{"formula": "Cu at the Σ11 (113)[1-10] symmetric tilt grain boundary in bcc Mo", "case": "most stable interstitial site, one solute atom per 0.99 nm²", "xc": "r2SCAN", "remark": "this method missed its lab check", "E_seg relative to a substitutional site in bulk Mo (negative if bound) [eV]": -0.53}
{"formula": "Co segregant at the N-terminated Mo(110)/TiN(111) coincidence interface", "case": "substitutional at the Mo site under greatest compression, 0.98 nm² per solute, 14:13 supercell matching, rotation 0.8°, in-plane strain in TiN of 0.2% and -2.7%", "xc": "r2SCAN", "remark": "not checked against measurements; an idealized interface, with no sites tried inside the TiN", "E_seg relative to a substitutional site in bulk Mo (negative if bound) [eV]": 0.40}